Simulation summary

PBEsol ΔSCF on r²SCAN geometries gives an O atom (bonded to 2 Si at 1.62 Å with an angle of 128°; 4.3 Å into the amorphous SiO2 from the electrode's outer plane) in a stack of amorphous HfO₂/amorphous SiO₂ stack sandwiched between TiN(001) electrodes with 1.7 additional oxygen atoms/nm² (remark: atoms' shifts narrowly missed their lab check; one small model of the interface; the shift's zero is unsure by a few tenths of an eV; includes this model's interface dipole) a core-level O 1s binding-energy shift (relative to the mean line 3 to 5.5 Å from the metal in the amorphous HfO2) of 1.12 eV, an initial-state part of the O 1s shift (relative to the mean line 3 to 5.5 Å from the metal in the amorphous HfO2) of -0.25 eV and a final-state (screening) part of the O 1s shift (relative to the mean line 3 to 5.5 Å from the metal in the amorphous HfO2) of 1.37 eV.

LAK ΔSCF on r²SCAN geometries gives an In atom (neighbours O at 2.03, 2.08, 2.09, 2.17 and 2.36 Å; nearest metal Zn at 3.03 Å; 2.63 Å from the defect) at interstitial H (charge +1; as a hydroxyl; nearest metals Ga at 2.3 Å, Zn at 2.5 Å, In at 2.6 Å, Ga at 2.8 Å and Zn at 3.4 Å) in underdense amorphous InGaZnO₄ of density 5.24 g/cm³ (remark: not checked against measurements; a learned potential made the glass; includes a lasting rearrangement of the glass; without the cell's charged background, about 0.2 eV higher per unit of positive charge) a core-level In 3d binding-energy shift (relative to its element's mean in the defect-free film) of 0.05 eV.

transition-state theory on r²SCAN+rVV10 gives MoO2Cl2 adsorbed on a full inhibitor layer of butyl(dimethylamino)dimethylsilane (bound by SiMe2(nBu)(NMe2) → SiC8H20N* + ½ H2; 2.0 per nm²) on bare Mo(110) (1.54 nm² cell, gas at 10 Pa) (remark: not checked against measurements; the adsorbed precursor is ionized, so this holds only at about one per cell; with estimated vibrations) a log10 of the equilibrium fractional coverage by the intact molecule, ignoring reactions (400 °C) of -4.3.

rev-vdW-DF2//r²SCAN+rVV10 predicts that the reaction Ga (adatom) + Al (top layer) → Ga (top layer) + Al (adatom) (incorporation of an adatom) on clean AlN (101̄0) (A = 1.23 nm² per surface cell) (remark: not checked against measurements) has an incorporation energy (negative if favourable) of 1.53 eV.

r²SCAN+rVV10 gives Sn adatom on free-standing 1L 1H-MoS₂ with one top-face S atom exchanged for O (landing site when arriving from above) a Bader charge of Sn of 0.59 e, a Hirshfeld moment of Sn of 1.04 μB, a net spin moment of 2 μB and a shortest Sn-O distance of 2.19 Å.

r²SCAN+rVV10 predicts that acetone adsorbed on bare α-Al2O3(0001) (coverage 0.73 per nm², intact) has a shortest bond from adsorbate O to surface Al of 1.87 Å, a largest change in C-O bond length on adsorption of 0.029 Å and a largest change in C-C bond length on adsorption of -0.029 Å.

r²SCAN+rVV10 predicts that the reaction Ru(PhEt)(Et-chd) → Ru(PhEt)* + Et-chd* (Ru(PhEt)(Et-chd) = (1-ethyl-1,4-cyclohexadiene)(ethylbenzene)ruthenium) at a full inhibitor layer of aniline (bound by aniline → C6H6N* + ½ H2; 4.5 per nm²), less one molecule per cell, on clean TiN (100) facet (A = 1.78 nm² per cell) (remark: not checked against measurements; its electronic state is in doubt) has a reaction energy (from the separated reactants to the adsorbed products) of -0.92 eV.

r²SCAN+rVV10 predicts that adsorbed TiCl₄ on rutile TiO₂(110) after fluorination to 5.2 terminal plus 5.2 bridging F per nm² (undissociated, 0.87 molecules/nm²) (remark: the surface is metastable, as it has a lower form) has a shortest nonbonded distance from adsorbate Ti to surface F of 3.07 Å and a largest change in Ti-Cl bond length on adsorption of 0.011 Å.